We ran CCSD(T)//PBE0-D3(BJ) on the gas-phase reaction Li(OEt) → LiH + MeCHO (remark: not checked against measurements; the saddle lies below the separated products) and found that its Δ‡H at 298 K (one step) is 139.5 kJ/mol.
When the gas-phase reaction Se(NEt2)2 + NH3 → Se(NH2)(NEt2) + HNEt2 is calculated with ωB97M(2)//ωB97M-V (remark: not checked against measurements; the barrier from the reactants' complex may be much higher), the single-step enthalpy barrier at 298 K from separated reactants is 136.9 kJ/mol.
We ran r²SCAN-D4//PBE0-D3(BJ) on the gas-phase reaction ReF6 + H2O → ReF5(OH) + HF (remark: not checked against measurements; spin-orbit coupling is treated only roughly; the barrier from the reactants' complex may be much higher) and found that its single-step enthalpy barrier at 298 K from separated reactants is 56.3 kJ/mol.
We ran PW6B95-D3(BJ)//ωB97X-D3(BJ) on gas-phase HCl activation by IrH(CO)₃ through oxidative addition to yield IrH₂Cl(CO)₃ (remark: the same calculation in ωB97M-V missed its lab check on activation energies) and found that its singlet TS enthalpy relative to isolated reactants (T = 298 K) is 44.3 kJ/mol.
We ran ωB97M-V on the gas-phase reaction Cu(thd)2 + HF → CuF(thd) + Hthd (thd: 2,2,6,6-tetramethyl-3,5-heptanedionato) (remark: not checked against measurements; the saddle lies below the separated products; the barrier from the reactants' complex may be much higher) and found that its single-step enthalpy barrier at 298 K from separated reactants is 6.8 kJ/mol, its ΔG^‡ at 298 K, 1 bar for one step, referenced to isolated reactants is 48 kJ/mol, its ΔG^‡ at 500 K, 1 bar for one step, referenced to isolated reactants is 77 kJ/mol, its ΔG^‡ at 700 K, 1 bar for one step, referenced to isolated reactants is 106 kJ/mol and its activation entropy at 298 K and 1 bar for a single step, relative to separated reactants is -138 J/(mol K).
We ran ωB97M-V//PBE0-D3(BJ) on the gas-phase reaction SiMe(OMe)3 + NH3 → SiMe(NH2)(OMe)2 + MeOH (remark: not checked against measurements; the barrier from the reactants' complex may be much higher) and found that its single-step enthalpy barrier at 298 K from separated reactants is 121.9 kJ/mol, its ΔG^‡ at 298 K, 1 bar for one step, referenced to isolated reactants is 174 kJ/mol, its ΔG^‡ at 500 K, 1 bar for one step, referenced to isolated reactants is 207 kJ/mol and its ΔG^‡ at 700 K, 1 bar for one step, referenced to isolated reactants is 239 kJ/mol.
We ran r²SCAN-D4//PBE0-D3(BJ) on the gas-phase reaction Ta(NtBu)(NEt2)3 + HF → Ta(NtBu)F(NEt2)2 + HNEt2 (remark: not checked against measurements; the reactants first form a complex; the barrier from the reactants' complex may be much higher) and found that its single-step enthalpy barrier at 298 K from separated reactants is -44.7 kJ/mol.
We ran CCSD(T)//ωB97X-D3(BJ) on the gas-phase protolysis MoO2Cl2 + CH3CH(CH3)OH → MoO2(CH3CH(CH3)O)Cl + HCl (remark: the same calculation in ωB97M-V missed its lab check on activation energies; its basis overbinds saddles with such heavy atoms, so the barrier is probably too low) and found that its singlet TS enthalpy relative to isolated reactants (T = 298 K) is 15.3 kJ/mol.
When gas-phase HI activation by CuCl through oxidative addition to yield CuHClI is calculated with ωB97M-V//ωB97X-D3(BJ) (remark: this method missed its lab check on activation energies), the TS enthalpy relative to isolated reactants (triplet surface, T = 298 K) is 235.2 kJ/mol.
When the gas-phase reaction Co(MeCp)2 + H2O → Co(MeCp)(OH) + MeCpH is calculated with r²SCAN-D4//PBE0-D3(BJ) (remark: not checked against measurements; the saddle lies below the separated products; a ground state's spin is unsure; the products need a change of spin; the barrier from the reactants' complex may be much higher), the single-step enthalpy barrier at 298 K from separated reactants is 95.4 kJ/mol.
We ran PW6B95-D3(BJ)//ωB97X-D3(BJ) on the gas-phase abstraction WH2Cp2 + H → WHCp2 + H2 (remark: the same calculation in ωB97M-V missed its lab check on activation energies; strong spin-orbit coupling is left out) and found that its ΔH‡ (298 K, doublet path, vs. separated reactants) is -53.2 kJ/mol.
When the gas-phase reaction Ti(OMe)4 → TiH(OMe)3 + HCHO is calculated with r²SCAN-D4//PBE0-D3(BJ) (remark: not checked against measurements; the saddle lies below the separated products), the Δ‡H at 298 K (one step) is 228.2 kJ/mol.
When the gas-phase reaction Zr(NEt2)4 + NH3 → Zr(NH2)(NEt2)3 + HNEt2 is calculated with r²SCAN-D4//PBE0-D3(BJ) (remark: not checked against measurements; the barrier from the reactants' complex may be much higher), the single-step enthalpy barrier at 298 K from separated reactants is 14.2 kJ/mol.
We ran ωB97M-V//PBE0-D3(BJ) on the gas-phase reaction Al(CH3CH(CH3)O)Cl2 → Al(CH3)Cl2 + CH3CHO (remark: this method missed its lab check on main-group barriers; the saddle lies below the separated products) and found that its one-step enthalpy of activation, 298 K is 141.8 kJ/mol.
When the gas-phase reaction SiF4 + H2O → SiF3(OH) + HF is calculated with PBE0-D3(BJ) (remark: not checked against measurements; the barrier from the reactants' complex may be much higher), the single-step enthalpy barrier at 298 K from separated reactants is 88.5 kJ/mol and the activation entropy at 298 K and 1 bar for a single step, relative to separated reactants is -134 J/(mol K).
When the gas-phase reaction Si(nPr)(OMe)3 + HF → SiF(OMe)3 + C3H8 is calculated with PBE0-D3(BJ) (remark: not checked against measurements; the barrier from the reactants' complex may be much higher), the single-step enthalpy barrier at 298 K from separated reactants is 125.6 kJ/mol and the activation entropy at 298 K and 1 bar for a single step, relative to separated reactants is -161 J/(mol K).